formula  space group  theory  remark  result
Mo4S7Se  Cm  GFN1-xTB (tight binding)  doubtful: it relaxed to a cell whose proportions differ from the given one's by over 8%  atomic volume 18.2 Å³/atom
K3Br2I  I4/mmm  PBE  -  conduction-band effective mass 0.37 mₑ